Crystal  Symmetry  measured  Method  Remark  ΔH_f [eV atom⁻¹]
Bi2Te3  Pnma  Bi2Te3 (R-3m): formation enthalpy = -77.4 kJ/mol (298 K)  DFT (LDA)  doubtful: it includes the strain energy of another functional's geometry  -0.1